When AlSiCN (P3m1) is calculated with hybrid DFT (HSE06), the calculated smallest direct gap is 5.39 eV.
When Hf3Zr3O10Se2(001) (P2_1/c) is calculated with r²SCAN+rVV10, the γ_surf is 1.78 J/m².
When ScHf6TaGe16(130) (C2) is calculated with DFT (r2SCAN) (remark: on the HfTaGe6 side of (130), with the saddle 0.19 eV below the gas), the H2 dissociation barrier starting from the gas-phase molecule at the r2SCAN level is 0 eV.
When Ba3InN (Pm-3m) is calculated with DFT (r2SCAN), the E_form is -0.52 eV/atom.
We ran hybrid DFT (HSE06) on Zn14InGa3O20 (Cmc2_1) and found that its calculated smallest direct gap is 2.19 eV.
When Cu2GaAlTe4 (I-4) is calculated with DD-r²SCANH with spin-orbit coupling, the excess of the smallest direct bandgap over the fundamental bandgap at the DD-r2SCANH level is 0.12 eV.
When an interstitial silver atom (Ag_i) in Mg2SnSe4 (P2/m) is calculated with r²SCAN+rVV10, the change in total cell magnetisation on addition of one silver atom is 0.00 μ_B.
We ran r²SCAN+U+rVV10 on CaNi9O10 (P4/mmm) and found that its bulk modulus B_0 is 198 GPa.
We ran DFT (r2SCAN) on Bi4Ru3O12 (I-43d) and found that its density is 7.33 g/cm³, its energy relative to the most stable decomposition products is 330 meV/atom and its cohesive energy is 4.18 eV/atom.
When Nb29N50 (Amm2) is calculated with DFT (r2SCAN) (remark: the magnetic order is undecided), the magnetic moment per atom is 0.04 Bohr magnetons per atom.
We ran r²SCAN+U on Ba3Ni2PtO9 (P63/mmc) and found that its calculated energy gap is 1.35 eV.
We ran B3LYP on LaCu15Zn8BeGe7S32 (P1) and found that its calculated energy gap is 1.68 eV.